Computed values

* gas-phase dissociative electron attachment e⁻ + SH(OEt) → S(OEt)⁻ + H: CCSD(T)//ωB97X-D3(BJ) (remark: not checked against measurements) thermochemical threshold Eth(0 K) 1.58 eV